orthorhombic KNaPdSe2 [Cmc2_1] by HISS → computed smallest direct gap 2.757 eV, hole mass (harmonic mean over directions) 0.982 m_e
Co7Al [Fm-3m], neutral Al vacancy, 32-atom cell by HSE (remark: doubtful: the cells may be in different spin or electronic states, so their differences needn't come from the stated change) → density of states within about 0.4 eV of the Fermi level 0.344 states/eV per atom, spin polarisation near the Fermi level -32.95 %, net spin moment of the cell 51.27 μB, largest spin moment on one atom 2.036 μB
tetragonal Mg5Zn(110) surface [P4/mmm], 4.5 Å thick by HSE → computed band gap 0.00 eV
Cd8S3Se5 [P3m1], Sb substituting for Se (site 2 of 5), 1 in 15 by HSE (remark: doubtful: differences from other cells or methods may come from unequal k-meshes, smearings or other settings) → computed widest gap near the Fermi level 0.854 eV
cubic In2Pd(111) surface [Fm-3m], 7.3 Å thick by r²SCAN → mean distance to the nearest neighbour 2.753 Å, distance between the film's outermost nuclei 5.398 Å, shortest distance between two atoms 2.746 Å
HfFe5 [F-43m], neutral Hf vacancy, 24-atom cell by r2SCAN+rVV10 → density of states within about 0.4 eV of the Fermi level 0.629 states/eV per atom, spin polarisation near the Fermi level -46.40 %, net spin moment of the cell 49.14 μB, largest spin moment on one atom 3.075 μB
orthorhombic GeSi3W2(010) surface [Immm], 11.9 Å thick by HSE → work function 4.48 eV
hexagonal AlIrTa [P-62m], Pt_Ir (next to 6 Al, 2 Ir and 3 Ta), sublattice concentration 1/9 by r²SCAN → lattice constant a 7.447 Å, lattice constant c 2.916 Å, mean distance from the doped site to its 11 nearest neighbours 2.716 Å, change in volume per atom 0.237 %
MgZr12Al3 [P4/mmm], Sn substituting for Al (site 1 of 2), 1 in 6 by PET-OMat-S (machine-learned potential) → substitution energy -0.26 eV
orthorhombic CuGeIrS4 [Imma], neutral V_S (next to 1 Cu, 1 Ge and 2 Ir), calculated in a cell of 28 atoms by r²SCAN → mean outward shift of the defect site's first shell of neighbours 0.054 Å, largest shift of a host atom 0.509 Å
Sr3RhN3 [P63/m], neutral N vacancy, 28-atom cell, from the pure elements by SevenNet-l3i5 (machine-learned potential) → formation energy 0.95 eV
orthorhombic NbRuTiW [Pmmm], neutral Ti_Nb, calculated in a cell of 32 atoms by r²SCAN → mean outward shift of the defect site's first shell of neighbours -0.005 Å, largest shift of a host atom 0.020 Å
hexagonal Au6CaZn6 [P6/mmm], neutral Zn_Au (15-fold site), calculated in a cell of 39 atoms by r²SCAN → mean outward shift of the defect site's first shell of neighbours -0.039 Å, largest shift of a host atom 0.283 Å
trigonal molybdenum monophosphide [P3m1], Br_P, sublattice concentration 1/18 by r²SCAN → substitution energy 3.77 eV
rhombohedral Au2InSb(11-20) surface [R-3m], 4.2 Å thick by HISS → work function 4.25 eV
orthorhombic Co2IrW(110) surface [Cmcm], 9.1 Å thick by r²SCAN → work function 5.01 eV
orthorhombic RuTi2 [Cmcm] by GGA-PBEsol → density of states within about 0.2 eV of the Fermi level 0.792 states/eV per atom
rhombohedral Ir4LaSe8 [R-3m], P_Se (site 1 of 2), sublattice concentration 1/16 by r²SCAN → substitution energy 0.17 eV
tetragonal Ag2Bi2Sr [P4/nmm] by r²SCAN → density of states within about 0.2 eV of the Fermi level 0.261 states/eV per atom
hexagonal HSSc [P-6m2], Cd_Sc, sublattice concentration 1/8 by rSCAN (remark: doubtful: the moment doesn't fit the electron count, so bands are partly filled on this k-mesh) → net spin moment of the cell 0.629 μB, largest spin moment on one atom 0.053 μB
cubic BaMg4Sr [F-43m], neutral Ba_i, 24-atom simulation cell, with respect to the elemental phases by r²SCAN → formation energy 2.35 eV
rhombohedral InSbTe2 [R-3m] by DFT-LDA → shear modulus (Hill average) 24.59 GPa, Young's modulus (Hill average) 62.07 GPa, elastic constant C11 76.99 GPa, elastic constant C12 22.12 GPa, elastic constant C13 34.65 GPa
Li2OsCl6 [R-3] by DFT-LDA (remark: doubtful: it includes the strain energy of another functional's geometry) → formation energy -1.23 eV per atom
tetragonal CoNb2(101) surface [I4/mcm], 3.8 Å thick by r²SCAN → work function 4.01 eV
rhombohedral InScTe2 [R3m], neutral V_In, calculated in a cell of 28 atoms by r²SCAN → mean outward shift of the defect site's first shell of neighbours 0.001 Å, largest shift of a host atom 0.095 Å
CoPdAs6 [C2/m], (110) surface, 8.9 Å film by MACE-MPA-0 (machine-learned potential) → surface energy 0.80 J/m²
orthorhombic CaO4Sn2 [Imma] by DD-r2SCANH → computed widest gap near the Fermi level 3.164 eV, computed gap between filled and empty levels 3.164 eV
trigonal H6IrLiRb2(11-20) surface [P-3m1], 11.8 Å thick by WC → computed smallest direct gap 2.381 eV
trigonal HfI6Ti [P-31m], neutral Ar_i, calculated in a cell of 24 atoms by r2SCAN+rVV10 (remark: doubtful: the cells may differ in a second way, such as a distortion that only some of them made, so their differences needn't come from the stated change) → density of states within about 0.4 eV of the Fermi level 0.249 states/eV per atom, spin polarisation near the Fermi level 55.20 %, net spin moment of the cell 5.814 μB, largest spin moment on one atom 1.471 μB
Y2VAsO8 [I-4m2], neutral Y vacancy (site 1 of 2), 36-atom cell by r²SCAN → mean outward shift of the defect site's first shell of neighbours 0.122 Å, largest shift of a host atom 0.147 Å
monoclinic NaPb2RbSb2 [Cm] by r²SCAN → volume 36.8 Å³ per atom
YPtPdIn [P63mc], Sr substituting for Y, 1 in 8 by r2SCAN+SOC → density of states within about 0.4 eV of the Fermi level 0.502 states/eV per atom